Task: estimate the M06-2X result for Ag3BiO4 [I-42m].
Answer: computed minimum direct band gap 2.805 eV

Q: What does HSEsol+SOC give for Ga₄Al₃Sb₄As₃ [Imm2, orthorhombic]?
A: The computed minimum direct band gap is 0.909 eV.

Task: estimate the DFT-PBEsol result for CsSrBi [P4/nmm, tetragonal] (at 2 GPa).
Answer: computed minimum direct band gap 1.009 eV

Q: What does DFT-HSE06 give for Pb5Se4Te [I4/m]?
A: The computed minimum direct band gap is 0.829 eV.

Q: What does HISS give for Li₁₀SiP₂Se₁₂ [P4₂mc, tetragonal] (+1% uniaxial strain along [100])?
A: The computed minimum direct band gap is 2.981 eV.

Task: estimate the DFT-HSE06 result for LiBaOH [P4/nmm, tetragonal].
Answer: computed minimum direct band gap 3.369 eV

Q: What does DFT-r2SCAN give for Ca4SSe3 [R-3m]?
A: The computed minimum direct band gap is 3.398 eV.

Q: What does r2SCAN+rVV10 give for Sn₃O₄ [P2₁/c, monoclinic] (-0.75% uniaxial strain along [001])?
A: The computed minimum direct band gap is 2.356 eV.

Task: estimate the WC result for Li₂CdSTe [P3m1, trigonal] (+4.5% biaxial strain in the (0001) plane).
Answer: computed minimum direct band gap 1.546 eV

Task: estimate the DFT (LDA) result for C₂H₆N₁₀O₂ [P1̄, triclinic] (at 4 GPa).
Answer: computed minimum direct band gap 3.072 eV

Q: What does DFT-HSE06 give for Mg3Hg2ZnTe6 [Cm]?
A: The computed minimum direct band gap is 1.646 eV.

Q: What does DFT-HSE06 give for Li₂MgSnS₄ [I4̄, tetragonal]?
A: The computed minimum direct band gap is 3.712 eV and the harmonic average of the effective mass of holes over crystal directions is 0.804 m0.

Task: estimate the DFT-HSE06 result for Zn₃SnSe₄ [I4̄2m, tetragonal].
Answer: computed minimum direct band gap 2.137 eV

Q: What does DD-PBE0 give for Mg₃V₂O₈ [Cmce, orthorhombic]?
A: The computed minimum direct band gap is 5.814 eV.
Experiment gives it an optical gap of 3.85 eV (fundamental absorption boundary, optical absorption).

Q: What does DFT-HSE06 give for KCuSe [P4/nmm, tetragonal]?
A: The computed minimum direct band gap is 1.454 eV.

Task: estimate the HSE06+D3 result for C16H11BrO [P21/c] (at 1.5 GPa).
Answer: computed minimum direct band gap 2.610 eV and harmonic average of the effective mass of holes over crystal directions 3.104 m0